First-principles data

Task: estimate the diffusion Monte Carlo on cohesion (with LDA's fixed nodes) result for tristrontium aluminate (Sr3Al2O6) (I4/mmm).
Answer: cohesive energy by diffusion Monte Carlo 5.84 eV per atom